r²SCAN+U run on Ag₂Ni₃(HPO₄)(PO₄)₂ [Ima2] finished: electrons per atom (filled shells, P 3p) = 1.1, band centre from the valence band top (filled shells, P 3p) = -6.51 eV, electrons per atom (filled shells, O 2p) = 5.1, band centre from the valence band top (filled shells, O 2p) = -4.52 eV
r2SCAN run on Zr2SnP [R3m] finished: formation energy = -1.04 eV per atom
r²SCAN+rVV10 run on NaVTe₂ [C2/m] finished: field gradient Vzz (Na) = -0.42 ×10²¹ V/m², field gradient's asymmetry (Na) = 0.05, quadrupole coupling size (Na) = 1.06 MHz, highest NQR line (Na) = 0.532 MHz, field gradient Vzz (V) = -5.61 ×10²¹ V/m², field gradient's asymmetry (V) = 0.84
r2SCAN run on CoSn₃ [I4₁/acd] finished: states at Fermi level with spin-orbit coupling = 0.30 per eV per atom
r2SCAN run on W₃Pt₂N [P4₁32] finished: formation energy = -0.28 eV per atom
r2SCAN run on Ba₁₀TiRu₄O₂₀ [Fmm2] (remark: metallic, and in good metals electrons carry most of the heat) finished: bulk over shear modulus = 2.02, longitudinal sound speed = 5.36 km/s, transverse sound speed = 2.93 km/s, mean sound speed = 3.26 km/s, Debye temperature = 391 K, minimum lattice thermal conductivity = 1.0 W/(m K)
r2SCAN run on HfTiCoIr [F4̄3m] finished: site moments (Hf) = -0.05 μB, site moments (Ti) = 0.14 μB, site moments (Co) = 1.64 μB, site moments (Ir) = 0.20 μB
r2SCAN run on Rh₂ZnGa [P4/mmm] finished: volume = 13.3 Å³ per atom